Simulation summary

| formula | symmetry | case | theory | remark | CBM effective mass [mₑ] |
|---|---|---|---|---|---|
| trigonal As2 Ba1 Hf1 O8 | P-3m1, #164 | - | AM05 | - | 0.50 |
| orthorhombic Se1 Te2 Zn3 | C222, #21 | +1.5% biaxial strain in the (001) plane | HLE17 | - | 0.08 |
| monoclinic C7 F5 N1 | Pc, #7 | - | HSE06+D3 | doubtful | 8.18 |
| rhombohedral O12 Sc6 W1 | R-3, #148 | +2.4% biaxial strain in the (0001) plane, other dimensions held | r2SCAN | doubtful | 4.93 |
| triclinic C14H12O8S4 | P-1, #2 | - | rVV10 | doubtful | 3.22 |
| KSrBi | P4/nmm | - | LAK | - | 0.16 |
| Ga2Al2NP3 | Cm | +2% biaxial strain in the (100) plane | HSE06 | - | 0.23 |
| triclinic Ga1 In1 S5 Te1 | P1, #1 | - | r2SCAN | - | 0.86 |
| Be3Zn2CdSe3Te3 | Cm | - | r2SCAN | - | 0.21 |
| tetragonal Ge1 N8 Pb1 Si4 | I-4, #82 | - | r2SCAN | - | 0.43 |
| tetragonal Hf2 S7 Sr3 | I4/mmm, #139 | - | LAK | - | 0.29 |
| monoclinic Ga4 In2 S3 Se2 Te1 | Cm, #8 | - | rev-vdW-DF2 | - | 0.21 |
| triclinic C22H12S4 | P-1, #2 | at 1 GPa | rVV10 | doubtful: the cell isn't fully relaxed | 3.13 |
| CsCdCoH6 | P312 | at 3 GPa | PBEsol | - | 0.90 |
| triclinic As4 O7 S1 | P-1, #2 | - | r2SCAN+D3(BJ) | - | 1.10 |
| tetragonal Ag1 Al1 Mg2 Te4 | I-42m, #121 | - | vdW-DF-cx | - | 0.15 |
| vacancy-ordered double perovskite Cs2PtCl6 | Fm-3m, #225 | +1.6% uniaxial strain along [110] | vdW-DF3-opt1 | doubtful | 0.72 |
| rhombohedral In1 La1 S2 | R-3m, #166 | - | PBEsol | - | 1.01 |
| orthorhombic I2 Yb1 | Pnma, #62 | on the lattice of EuI2 | MGGAC | - | 0.51 |
| Pb3MgS4 | Cmmm | - | LMBJ | doubtful | 0.29 |
| BaSr2CaS4 | Cmmm | -2% biaxial strain in the (001) plane | PBEsol+D3 | doubtful | 0.38 |
| orthorhombic B6 N1 P5 | Pmm2, #25 | +3% biaxial strain in the (001) plane | LDA | - | 0.44 |
| BaCaBiBr | R-3m | on the lattice of BaCaSbBr | r2SCAN | - | 0.68 |
| monoclinic Hg1 S4 Sn1 Tl2 | C2, #5 | on the lattice of Cs2HgSnS4 | HSE06 | doubtful | 0.56 |